Computed values

When hexagonal CrLu3Pr3SbTe (space group P-6, #174) (element: Cr, hole: whole) is calculated with r2SCAN, with a whole hole, the σ_abs at the first Cr K-edge XAS peak (FCH) is 0.0267 Mb.